First-principles data

Crystal  Symmetry  Theory  E<sub>form</sub> [eV per atom]
InGaAs2  P3m1  PET-OMAD-S (machine-learned potential)  -0.2